{"formula": "clean Ru(0001)", "case": "reaction AlMe2(OiPr) → AlMe(OiPr)* + Me* (AlMe2(OiPr) = isopropoxodimethylaluminium) at a full inhibitor layer of butanethiol (bound by BuSH → C4H9S* + ½ H2; 5.7 per nm²), 1.57 nm² cell", "xc": "r²SCAN+rVV10", "remark": "not checked against measurements; an unconfirmed saddle; the inhibitors move aside, over an unknown barrier", "transition-state energy (relative to the separated reactants) [eV]": 1.74, "activation barrier (from the adsorbed state) [eV]": 2.20}